Zn₄Pb₃SiAs₈ (C2)
functional: r²SCAN
formation energy: -0.14 eV per atom

ZrNi₃Si₂ (C2/m)
functional: r²SCAN
density of states within about 0.4 eV of the Fermi level: 0.544 states/eV per atom

C16H4Cl4N4 (P-1), at 4 GPa
functional: DSH
calculated smallest direct gap: 2.846 eV

In5GaAs2Sb4 (Pm), +1% uniaxial strain along [010]
functional: HSE
density of states within about 0.4 eV of the Fermi level: 0.407 states/eV per atom

Li₃Ag₂Cu (Amm2)
functional: mBEEF
density of states within about 0.2 eV of the Fermi level: 0.298 states/eV per atom

Hf4Co2Cu (R-3m), -1.2% uniaxial strain along [0001]
functional: r²SCAN
density of states within about 0.2 eV of the Fermi level: 0.896 states/eV per atom
energy relative to the unstrained cell: 0.866 meV/atom
uniaxial stress, positive in tension: -1.384 GPa

CaCuO₂ (P4/mmm)
functional: HSE
calculated band gap: 0.00 eV
experiment: band gap 1.5 eV

Zr₂TaMn₃ (P4/mmm)
functional: MACE-MPA-0 (machine-learned potential)
bulk modulus: 156 GPa

AgCuIn₂Bi₄ (P3m1)
functional: MS-B86bl
density of states within about 0.2 eV of the Fermi level: 0.511 states/eV per atom

Cu₃IrCd₈ (Pm3̄m), with the lattice vectors of Cu₃IrIn₈
functional: GGA-PBEsol
bulk modulus: 60 GPa

CdZn₂HgTe₄ (I4̄)
functional: TASK
calculated band gap: 1.53 eV

ScCuAl₄Ge₂ (R3̄m)
functional: HISS
volume: 17.7 Å³ per atom

Na₂PdSe₂ (Cmc2₁)
functional: HSE
calculated band gap: 1.60 eV

Ge₂SSe (P4/mmm)
functional: GGA-PBEsol
shear modulus (Hill average): 50.47 GPa
Young's modulus (Hill average): 122.0 GPa
elastic constant C11: 134.5 GPa
elastic constant C12: 68.30 GPa
elastic constant C13: 7.32 GPa
elastic constant C33: 194.6 GPa

LaTiNi (Pnma)
functional: GGA-PBEsol
elastic Debye temperature: 181.3 K

Ti₃Mo₅ (Cmmm)
functional: MACE-MPA-0 (machine-learned potential)
remark: without LO-TO splitting
highest zone-center phonon frequency: 255 cm⁻¹